r2SCAN+rVV10 predicts that H2 adsorbed on Co(0001), with a full layer of H in fcc hollows (0.84 nm² cell) has a shortest distance from the molecule's H to the surface's Co of 3.31 Å and a net Bader charge of the adsorbed molecule of -0.01 e.
HSE gives wurtzite ZnO alloyed with Mg at 75% of the cation sites (fully relaxed, single Mg₃₆Zn₁₂O₄₈ SQS, single domain) (remark: not checked against measurements) an elastic constant C11 of 206 GPa, an elastic constant C12 of 107 GPa, an elastic constant C13 of 97 GPa, an elastic constant C33 of 162 GPa and an elastic constant C44 of 56 GPa.
ωB97M-V//ωB97X-D3(BJ) predicts that an intermediate of the gas-phase oxidative addition NbCp(CO)3 + H2 → NbH2Cp(CO)3 (S = 0, new bonds formed and old bonds not yet broken) (remark: not checked against measurements) has an enthalpy at 298 K relative to the separated reactants of -75.8 kJ/mol.
RPBE on r2SCAN geometries gives Sb at an W site in a-W₂N (site average) (remark: not checked against measurements; a learned potential made the glass) a substitution energy (against bulk Sb and bulk W) of 1.19 eV.
ωB97M-V//r2SCAN+rVV10 predicts that the reaction RuCpEt(CO)2 → Ru(C5H5)Et(CO)* + CO (RuCpEt(CO)2 = dicarbonyl(cyclopentadienyl)(ethyl)ruthenium) at a full inhibitor layer of acetic acid (bound by AcOH + OH* → C2H3O2* + H2O; 0.7 per nm²) on model SiOCH: methylated a-SiO₂, 2.8 Si-CH₃ nm⁻², 1.4 OH nm⁻² (1.45 nm² supercell) (remark: not checked against measurements; from a constrained structure, not a true saddle; one patch of a glass that a learned potential made; the slab may have a lower form) has a transition-state energy (relative to the separated reactants) of 1.37 eV, an activation barrier (from the adsorbed state) of 2.01 eV and a shift of the transition-state energy by the inhibitor (inhibited less uninhibited surface, each at its best site) of -0.01 eV.
r²SCAN gives hydrogen interstitial (H_i) in low-density amorphous InGaZnO₄, density 4.75 g/cc (-1 charge state, hydroxyl O coordinated to Zn (2.00 Å), Ga (2.17 Å) and In (2.17 Å), H 1.93 Å from its second-nearest O) (remark: a learned potential made the glass; this method's wavenumbers just missed their lab check) a harmonic O-H stretch wavenumber of 3474 cm-1, a O-H bond length of 0.977 Å and a Bader charge of H of 0.59 e.
ωB97M-V/C-PCM//B3LYP-D4 gives the aqueous oxidation of the Si-H bond of Si(OH)-H on an edge of a ten-atom cage cut from silicon and capped with H, as on a (100) face (a cluster model of silicon) by HO2⁻ (stepwise oxidative pathway, 1 M etchant, 3 added explicit waters) (remark: this method missed its lab check; probably too high, as this functional overestimates saddles with a long O-O bond) a Gibbs energy barrier at 25 °C (largest rise from the reactants or any minimum reached first) of 61.2 kJ/mol and a log10 of the Eyring rate per bond in s⁻¹ (25 °C, 1 mol/L of etchant) of 2.1.
r2SCAN+rVV10 gives the reaction O-H* + In(NMe2)3 → O-In(NMe2)2* + HNMe2 (first ligand exchange) on hydroxylated bixbyite In2O3(111), with 3.4 bridging OH per nm² (1.78 nm² cell) a zero-point correction to the adsorption energy before reaction of 0.01 eV.